Simulation summary

In the lab, unstrained SnO2 (cassiterite, P42/mnm) shows a static permittivity of 14 (natural mineral, dielectric-liquid separation method). Calculations on SnO2 (space group P63mc) (+4.5% biaxial strain parallel to (0001), zero out-of-plane strain) with PBE+D3(BJ) (remark: doubtful) yield a static relative permittivity of 11.0. With GGA-PBE, we obtain for VAl (space group P4/mmm) an a of 2.667 Å, a c-axis length of 4.017 Å, a calculated density of 4.526 g cm⁻³ and a mean nearest-neighbor separation of 2.667 Å.